AuRuZr₄ [P4/mmm] by DFT-PBEsol → mean density of states in a window of roughly ±0.2 eV centred on EF 0.615 states/eV per atom
Mn₃TiV₆Zr₂ [Immm] by r2SCAN+rVV10 → mean density of states in a window of roughly ±0.4 eV centred on EF 0.990 states/eV per atom
Au₅GePb [P4/mmm] by MACE-MPA-0 (machine-learned potential) → ΔHf 0.0 eV atom⁻¹
Ag₂F₄O₂Ru [C2/m] by DFT-PBEsol → computed direct gap Eg,dir 0.743 eV
SSe₅Sn₂V [P3m1] by DFT (LDA) → net spin moment 0.1 μB per atom
Cu₁₅Pt [P-6m2] by rVV10 → computed electronic band gap 0.0 eV
Y2CoNi [P4/mmm] by SevenNet-l3i5 (machine-learned potential) → incompressibility 86 GPa
MAX-phase CGaTa₂, +2% (0001) biaxial strain by hybrid DFT (HSE06) → mean density of states in a window of roughly ±0.2 eV centred on EF 0.319 states/eV per atom